[LDA] MoWNbTa (I4/mmm) (remark: doubtful: it includes the strain energy of another functional's geometry): energy of mixing from Ta2WMo and Nb2WMo in the P4/mmm structure = -0.088 meV/atom